Simulation summary

ordered Mg0.25Zn0.75O in Pmn21 by r²SCAN => density 5.00 g/cm³, energy above competing phases 24 meV/atom, cohesive energy 4.13 eV/atom